When SrRuSbO6 (P312, #149) is calculated with r2SCAN, the one-dimensional rms displacement of Sr atoms at 0 K is 0.042 angstrom, the one-dimensional rms displacement of Ru atoms at 0 K is 0.032 angstrom, the one-dimensional rms displacement of Sb atoms at 0 K is 0.031 angstrom and the one-dimensional rms displacement of O atoms at 0 K is 0.056 angstrom. We ran r2SCAN with spin–orbit coupling on Co2RhPt (I4/mmm) and found that its Rh orbital moment for magnetization along the c axis is 0.032 μB, its Pt orbital moment for magnetization along the c axis is 0.097 μB, its m_orb(Co) for M ∥ a is 0.078 μB, its m_orb(Rh) for M ∥ a is 0.056 μB and its m_orb(Pt) for M ∥ a is 0.122 μB.